Computed values

amorphous InGaZnO4, O atom (bonded to 1 Ga and 2 Zn at 1.87 to 1.91 Å), defect-free, quenched sample 2 / r2SCAN with semicore states (remark: such values missed their lab check; a learned potential made the glass) / ¹⁷O C_Q 4.86 MHz
single H atom inserted into amorphous Pd80Si20, one structural model, bottleneck (highest saddle) of the easiest percolating pathway, distances to Pd: 1.70, 1.70, 1.70 Å, zero-point energy neglected / PBEsol on rescaled r2SCAN geometries (remark: the same calculation in r2SCAN missed its lab check on diffusion barriers; for H in metallic glasses such barriers are mostly above the measured ones; a learned potential made the glass) / activation energy of permeability (per atom, from H2 gas) 0.05 eV / diffusion activation energy ED 0.36 eV
(21-34) twin in WC-type TaN / RPBE (remark: not checked against measurements; a lower structure may exist; the cut leaves faces that lie above the crystal's plain ones) / ideal work of separation 3.04 J m-2
self-trapped-hole peroxide state (q = +2) in a-In-Ga-Zn-O with In:Ga:Zn = 1:3:6, on atoms within a few Å of an O site at the top of the valence band, originally bonded to Ga at 1.86 Å, Zn at 1.92 Å, In at 2.11 Å, Fermi level at the conduction band minimum, against the perfect film / HSE06 (relaxed in HSE06) (remark: a learned potential made the glass; not checked against measurements, and a related check on crystals missed; one site in one model) / E_f (q = +2) 4.31 eV
gas-phase reaction Ag(NEt2) → Ag(NHEt) + C2H4 / r2SCAN-D4//PBE0-D3(BJ) (remark: not checked against measurements) / molar enthalpy of reaction, Δ_rH_m, at 298 K 92.2 kJ/mol
CH2OH(ads) → HCHO(ads) + H(ads) on Ni-terminated δ-Ni2Si(100) (axes b < a < c) / RPBE//rev-vdW-DF2 / activation energy from the adsorbed reactant 0.77 eV
HfWSi [Pnma], r2SCAN structure, axes b < a < c / r2SCAN + spin-orbit coupling / ballistic conductance per unit area across the (001) plane 0.290 ×10¹⁵ S/m² / ballistic conductance per unit area across the (100) plane 0.325 ×10¹⁵ S/m² / ballistic conductance per unit area across the (010) plane 0.249 ×10¹⁵ S/m² / ballistic conductance per unit area across the (110) plane 0.266 ×10¹⁵ S/m² / ballistic conductance per unit area across the (101) plane 0.307 ×10¹⁵ S/m² / ballistic conductance per unit area across the (011) plane 0.250 ×10¹⁵ S/m²
amorphous Ta36Si14N50 with one added In atom, relaxation started from the biggest holes in the network, averaged over sites / r²SCAN (remark: this method missed its lab check; a learned potential made the glass; other atoms move most in some hops; the glass settled further at some sites; single hops understate the barrier to diffusion) / lowest single-hop migration barrier 1.92 eV / E_sol(TS) of the lowest-barrier hop, ref. bulk In 3.51 eV
gaseous Mo(C6H6)(CO)2, name: (benzene)dicarbonylmolybdenum / ωB97X-D3(BJ) / Hirshfeld charge on Mo 0.32 e / Hirshfeld charge on the benzene ligand -0.02 e / Hirshfeld charge q(CO) of each carbonyl ligand -0.15 e
bare (111)-oriented rhodium surface, N atom (bonded to 2 C and Ta, and to Rh of the surface; one of 3 alike) of intact adsorbed Ta(NMe2)5, adsorbed at an areal density of 1.01/nm² / r2SCAN ΔSCF on r2SCAN+rVV10 geometries (remark: its lab check passed, but had no case like this; at best metastable, as a reacted form is lower) / binding energy of the N 1s photoemission line (zero at the Fermi level, calibrated using one measured line) 398.38 eV
As1 B1 [#216], under [110] uniaxial tensile stress / GGA-PBEsol (remark: not checked against measurements) / engineering strain at the peak of the tensile stress–strain curve 22.5 %
SnF4(001), reaction Sn(py)* + pyridine(g) → Sn(py)2* (py = pyridine) at a top Sn atom (originally bonded to 6 F), 1.65 nm² cell / rev-vdW-DF2//r2SCAN+rVV10 (remark: not checked against measurements; a state may be metastable) / ΔE of ligand uptake -0.68 eV
monoclinic ZrO2 [P21/c], Ge on Zr's site, net spin 1 μB at charge -1 and 0 μB at charge -2 / HSE (remark: one charge is never the lowest (negative U); the host also self-traps holes; such values missed their lab check) / emission bandwidth at 0 K for hole capture by a center of charge -2 0.58 eV
the reaction SiH3SiH2SiH2* → SiH2SiH2* + SiH3* on Ru/Si-terminated CsCl-type RuSi(110) / rev-vdW-DF2 (remark: this method missed its lab check; an adsorbate has partly split; the saddle has no imaginary mode on a rigid slab; an earlier saddle may be higher; further bonds break past the saddle) / activation energy from the adsorbed reactant 1.14 eV
amorphous indium gallium zinc oxide with an atomic ratio of In:Ga:Zn = 5:1:3, O atom (bonded to 2 In and 1 Ga; 3.73 Å from the defect) at interstitial H (charge -1; as a hydroxyl; nearest metals Zn at 2.6 Å, In at 2.8 Å, In at 2.9 Å, In at 3.1 Å and In at 3.1 Å) / r²SCAN (remark: not checked against measurements; a learned potential made the glass; metals trap two of the electrons, and in HSE06 such forms are almost never as stable as charge +1; includes a lasting rearrangement of the glass; without the cell's charged background, about 0.2 eV higher per unit of positive charge; with the core hole its sign may differ) / initial-state O 1s binding energy relative to the average for oxygen in the defect-free film -0.55 eV / defect-induced initial-state shift in the O 1s binding energy of the same atom -0.22 eV
amorphous Si3N4 (NH2: 4.3 nm⁻², NH: 4.3 nm⁻²), O atom (in C5HF6O2, which has no bond to the surface; bonded to C; accepting an H bond from N; one of 2 alike) of reacted hexafluoroacetylacetone (enol) (split into C5HF6O2 (with no bond to the surface) and H (on N)), adsorbed at an areal density of 0.86/nm² / HSE06 ΔSCF on r2SCAN+rVV10 geometries (remark: its lab check passed, but had no case like this; one small patch, and a learned potential made the glass; the surface is metastable, as it has a lower form; other products may be lower) / O 1s core-level binding energy (CLBE, from the surface's pre-adsorption vacuum level, aligned to one measured peak) 535.15 eV
a-SiO2, one Cl2 molecule, diffusion bottleneck of a single cell, in an Si9O9 ring, centered 2.13 Å from the closest atom of the guest-free glass, closest contact d(Cl–O) = 2.70 Å / r2SCAN on r2SCAN+rVV10 geometries (remark: not checked against measurements; a learned potential made the glass) / overall permeation barrier along the optimal minimum-energy path (MEP) through the glass, referenced to the isolated gas species 1.83 eV / overall diffusion barrier along the optimal minimum-energy path (MEP) through the glass, referenced to the lowest-energy site 2.03 eV
Ru(CH3C(CH2)C(CH2)CH2)(CO)3 adsorbed on RuAl(100) terminated by a layer of Al atoms / rev-vdW-DF2 (remark: some starts fell apart, so it may be short-lived) / shortest interfacial Ru–Al bond, adsorbate Ru to surface Al 2.68 Å / shortest interfacial C–Al bond, adsorbate C to surface Al 2.09 Å / maximum C–C bond distance in the adsorbate 1.52 Å / max. Ru-C bond length (adsorbate) 2.37 Å / internal C-O bond length of the adsorbate 1.17 Å
CCN on Ni/Si-terminated NiSi(111) / optB88-vdW//rev-vdW-DF2 (remark: the same calculation in rev-vdW-DF2 missed its lab check) / formation energy relative to CH4(g), NH3(g) and H2(g) 3.37 eV
gas-phase electron-impact dissociative ionization GeH2(NH2) + e⁻ → GeH2⁺ (weakly bound complex) + NH2 + 2e⁻ / r2SCAN-D4//ωB97X-D3(BJ) (remark: not checked against measurements) / thermochemical threshold at 0 K 11.54 eV
Li2 Pt1 Sb1 [#216], r2SCAN-relaxed structure / PBEsol + Boltzmann transport with a constant mean free path (remark: not checked against measurements) / transverse orbital magnetoresistance ratio averaged over three axes for field times mean free path of 100 T nm 0.58 % / transverse orbital magnetoresistance ratio averaged over three axes for field times mean free path of 1000 T nm 19 % / orbital LMR at B × MFP = 100 T nm (mean of three axes) 0.61 % / orbital LMR at B × MFP = 1000 T nm (mean of three axes) 17 %
(Al, Ta) co-doped rutile TiO2 with 1 Al and 1 Ta on Ti sites in 8 formula units, most stable configuration found, (001)-oriented film, 0% in-plane biaxial strain, Cm symmetry, axes of the ideal rutile cell, a ≤ b / r2SCAN+rVV10 (remark: not checked against measurements; the cell is polar, so this may be a frozen ferroelectric's response; undoped rutile TiO2 comes out much too soft; includes local shifts around the defects) / ionic polarisation using formal charges 6.6 μC/cm2
Mo1 Si2 [#139], free-standing (001) nanofilm (thickness 0.39 nm), 3 atomic planes, both surfaces ending in Si 1.29 Å above the adjacent Mo plane as cut / r²SCAN (remark: the relaxation wasn't fully converged; magnetic here, unlike the bulk, perhaps spuriously; functionals differ widely on its moments) / Fermi-level DOS per atom 0.601 states/(eV atom)
gas-phase ion-pair formation e⁻ + Mo(PhEt)(CO)2 → Mo(PhEt)(CO)⁻ + CO⁺ + e⁻, PhEt: ethylbenzene / ωB97M-V//ωB97X-D3(BJ) (remark: not checked against measurements) / thermochemical threshold at 0 K 15.48 eV